Computed values

[HSE06-D3(BJ)//r2SCAN+rVV10] hydroxylated α-cristobalite SiO2(101) (single silanols, 4.9 OH/nm²), reaction O-H* + Ge(OMe)4 → O-Ge(OMe)3* + MeOH (first ligand exchange), slab area 1.63 nm² per cell: calculated HOMO–LUMO gap of the thin slab before reaction (including surface states) = 7.75 eV, position of the slab's highest filled level on the vacuum scale prior to the reaction step = -9.20 eV, lowest unoccupied orbital energy of the unreacted slab on the vacuum scale = -1.45 eV, calculated band gap Eg of the thin slab with surface states at the transition-state geometry = 6.67 eV, calculated electronic gap of the thin slab model with its surface states following the reaction and release of any volatile product = 7.24 eV, position of the slab's highest filled level on the vacuum scale following the reaction and release of any volatile product = -8.18 eV
[HSE06-D3(BJ)//r2SCAN+rVV10] I/Si(100)-(2×1) with I-Si-Si-I dimers, etch step (*Si)2(*SiI)SiI + H(g) → Si-H-Si, with the radical bridging the two atoms whose bond has parted (H• breaking the Si-Si back bond), supercell cross-section 1.18 nm² (remark: includes the strain of a crowded layer; its k-points omit Γ, so the gap may be too wide): calculated HOMO–LUMO gap of the thin slab before the step, including surface states = 1.85 eV, vacuum-referenced highest occupied eigenvalue of the slab prior to the step = -5.84 eV, slab conduction band minimum (CBM) including surface states, relative to vacuum, before reaction = -3.99 eV, calculated E_LUMO − E_HOMO of the reacted thin slab (surface states counted, any gas product removed) = 0.66 eV, highest occupied orbital energy ε_HOMO of the slab relative to E_vac (post-step, any volatile product removed) = -4.75 eV, lowest unoccupied eigenvalue of the reacted slab, referenced to the vacuum level, with no gas-phase products present = -4.09 eV